We ran r2SCAN meta-GGA on CaCuO2 in P4/mmm and found that its density is 4.85 g/cm³ and its energy of cohesion is 4.92 eV per atom. We ran r2SCAN meta-GGA on CsLu2F7 in Cmmm and found that its density is 6.00 g/cm³, its decomposition energy ΔEd (compound minus competing phases) is 0 meV atom⁻¹ and its energy of cohesion is 5.65 eV per atom.